Computed values

r2SCAN predicts that TiMn2 Laves phase(10-11) has a workfunction of 3.60 eV.